Calculated properties

crystal & symmetry & case & method & remark & result \\
\hline
α-cristobalite SiO2(101) slab bearing 4.9 single silanols (≡Si-OH) per square nanometer of surface & - & band of the torsion of OH bonded to Si (the higher in wavenumber of 2 such; one mode per cell) at the reacting site after the step O-Hf(C5H5)(NMe2)2* → O-HfH(C5H5)(NMe2)* + MeN=CH2 (earlier: HfCp(NMe2)3 binds at O-H and loses NMe2 as HNMe2), supercell cross-section 1.6 nm² & rev-vdW-DF2 & such values missed their lab check in r2SCAN+rVV10; the product may have lower forms; less sure, as it couples to atoms that were held & harmonic frequency ω 560 cm-1 \\
loss of one Cl atom from adsorbed SiClN(CH3)2 to the surface, forming SiN(CH3)2* and Cl*, on Si-terminated Mo5Si3(110) & - & - & r2SCAN+rVV10//rev-vdW-DF2 & the same calculation in rev-vdW-DF2 missed its lab check & Ea from the adsorbed reactant 0.60 eV \\
antipolar orthorhombic (Pbca) HfO2 with uncompensated vacancies on 4.69% of the O sites & - & stress-free, Hf32O61 cell & HSE06 on r2SCAN+rVV10 geometries & not checked against measurements & calculated energy band gap (counting any defect levels) 1.90 eV \\
beta-trisilicon tetranitride & - & C substituting for Si next to C substituting for Si, charge +1, spin 1/2, about Cs symmetry, nucleus: C with 3 N at 1.36 to 1.40 Å, part of the defect, 2.67 Å from the atom with the most spin & HSE06 & - & ¹³C isotropic hyperfine parameter a_iso 0.20 MHz; ¹³C anisotropic hyperfine parameter b (A∥ = a + 2b) 0.80 MHz; atomic spin population (Voronoi partitioning) -0.001 electrons \\
IGZO (ZnInGaO4) & R3m & K substituting for Zn & r2SCAN & - & Bader charge of the K atom in charge state -1 0.78 e \\
gaseous Ir(SiH2Cl)(MeCp)Cl & - & - & ωB97X-D3(BJ) & - & net dipole moment 6.16 D \\
gaseous NiCl2(AsH3)⁺ & - & doublet, cation of: (arsine)dichloronickel & ωB97X-D3(BJ) & - & Hirshfeld charge of the nickel atom 0.35 e; minimum Hirshfeld charge on a single Cl atom -0.05 e; highest Hirshfeld charge on any Cl atom -0.04 e; Hirshfeld charge on the arsine ligand 0.73 e; Hirshfeld spin population ρ_spin(Ni) 0.97; lowest Hirshfeld spin population among the chlorine atoms 0.05 \\
the reaction BH3* → BH2* + H* on Mo(110) precovered with 8.9 Cl per nm² & - & 1.12 nm² cell & harmonic transition-state theory on optB88-vdW//rev-vdW-DF2 & the same calculation in rev-vdW-DF2 missed its lab check on clean surfaces' barriers; the layer rearranges into a higher form than its reference, and a lower one may exist & log10 k_fwd (s⁻¹) at 200 °C 9.6; log10 k_fwd (s⁻¹) at 300 °C 10.2; log10 k_fwd (s⁻¹) at 400 °C 10.6; base-10 logarithm of the per-site reverse rate constant in s⁻¹ at 300 °C and unit coverages 8.3 \\
amorphous 2:1:1 indium-gallium-zinc oxide & - & O atom (neighbours Ga at 1.89 Å (which has 4 O), In at 2.14 Å (5 O), In at 2.15 Å (5 O); 2.33 Å from the defect) at an O vacancy holding one H (charge -1; as H on metal; the missing O was bonded to 1 In, 1 Ga and 1 Zn; nearest metals In at 2.2 Å, In at 2.6 Å, Ga at 3.3 Å, Zn at 3.6 Å and Ga at 3.8 Å) & r2SCAN ΔSCF & not checked against measurements; a learned potential made the glass; it may ionize in a larger cell; metals trap two of the electrons, and in HSE06 such forms are almost never as stable as charge +1; includes a lasting rearrangement of the glass; without the cell's charged background, about 0.2 eV higher per unit of positive charge & ΔBE(O 1s) relative to the O mean in the defect-free film 0.26 eV \\
otherwise clean Si(001)-2×1, with one C atom in the nearest like top site that isn't bonded to the site & - & reaction SiH2* → SiH* + H* (decomposition of an adsorbed fragment; the group's H moves to a surface Si atom that is two bonds from its site) bridging the two atoms of one dimer (Si and Si), 2.36 nm² cell & r2SCAN+rVV10 & not checked against measurements; the path was followed in a higher electronic state & ΔrE 0.05 eV \\
MoCl2Br + Br⁺ + 2e⁻ channel in the electron ionization of gas-phase MoCl2Br2 & - & - & CCSD(T)//ωB97X-D3(BJ) & not checked against measurements; some of this molecule's thresholds have a large triples correction & thermochemical threshold at 0 K 14.44 eV \\
elementary step MoO(NH)Cl2* → Mo(NH)Cl2* + O* on β-Mo2N(001) (Mo/N termination) & - & - & rev-vdW-DF2 & the program warned about an electronic state & transition-state Mo–O bond length for the bond being broken 3.56 Å; magnitude of the TS imaginary frequency with the slab atoms held fixed 115 cm-1; net Bader charge of the adsorbate at the transition state -1.76 e; change in forward activation energy on including zero-point energy -0.04 eV \\
bare Cu(111) & - & isopropoxodimethylaluminium adsorbed on a full inhibitor layer of acetylacetone (enol) (bound by Hacac → C5H7O2* + ½ H2; 2.7 per nm²), less one molecule per cell,, 1.48 nm² cell & transition-state theory on optB88-vdW//r2SCAN+rVV10 & not checked against measurements; with estimated vibrations & Arrhenius Ea for molecular desorption at 250 °C 1.83 eV; common logarithm of k_des in s⁻¹ for the molecularly adsorbed species leaving intact at 150 °C -3.0; common logarithm of k_des in s⁻¹ for the molecularly adsorbed species leaving intact at 250 °C 1.2; common logarithm of k_des in s⁻¹ for the molecularly adsorbed species leaving intact at 350 °C 4.0 \\
the reaction Ru(MeCp)2* + O* → Ru(cyclo[C(CH2)CHCHCHCH])(MeCp)* + OH* on Ru(0001) & - & - & harmonic transition-state theory on r2SCAN+rVV10//rev-vdW-DF2 & the same calculation in rev-vdW-DF2 missed its lab check on barriers & log10(kf/s⁻¹) at 200 °C, per site at unit coverages -2.1; log10(kf/s⁻¹) at 300 °C, per site at unit coverages 0.6; log10(kf/s⁻¹) at 400 °C, per site at unit coverages 2.5; base-10 logarithm of the per-site reverse rate constant in s⁻¹ at 300 °C and unit coverages -11.2 \\
gallium(III) antimonide (GaSb) & F-43m & cadmium on a gallium site at a coherent twin boundary (CTB) on (111), twinned by rotation, not reflection, net charge -1 & PBEsol on r2SCAN geometries & not checked against measurements & dopant segregation energy at the site closest to the fault plane, taken from the side of the polar fault with the lower dopant energy, negative values meaning segregation is favored -0.002 eV \\
gaseous SiPh(OMe)2 & - & name: dimethoxo(phenyl)silicon & binary-encounter-Bethe (BEB) theory on Hartree-Fock orbitals with an ωB97M-V threshold & not checked against measurements & Maxwellian-averaged ionization rate coefficient at an electron temperature of 2 eV 9.4e-16 m³/s; Maxwellian-averaged ionization rate coefficient at an electron temperature of 3 eV 5.7e-15 m³/s; Maxwellian-averaged ionization rate coefficient at an electron temperature of 5 eV 3.2e-14 m³/s; Maxwellian-averaged ionization rate coefficient at an electron temperature of 10 eV 1.6e-13 m³/s \\